Calculated properties

RbIBrCl (R3m) by WC => ΔH_mix relative to RbIBr₂ (R3̄m) and RbICl₂ (R3̄m) 4.421 meV/atom